DFT results

formula	case	functional	remark	result
4H-SiC	Mg_Si–B_Si, 4H polytype, charge +1, spin 1, on the quasi-cubic site of Si and the quasi-cubic site of Si, about C1 symmetry, nucleus: C with 3 Si at 1.85 to 1.87 Å and 1 Mg at 2.21 Å, 3.36 Å from the atom with the most spin	r2SCAN on HSE06 geometries	in a test radical the isotropic part was over 25% off the all-electron value	A_iso(¹³C) 30.0 MHz; dipolar ¹³C hyperfine coupling constant T (A∥ = a_iso + 2T) 15.7 MHz
cubic diamond (C)	point defect Nb_C, charge -1, spin 1, about Td symmetry, nucleus: C with 4 C at 1.54 to 1.56 Å, 2.96 Å from the atom with the most spin, mean of 12 alike	DD-PBE0 on HSE06 geometries	-	A_iso(¹³C) 1.54 MHz; dipolar ¹³C hyperfine coupling constant T (A∥ = a_iso + 2T) 0.58 MHz; N↑ − N↓ in the atom's Voronoi cell 0.007 electrons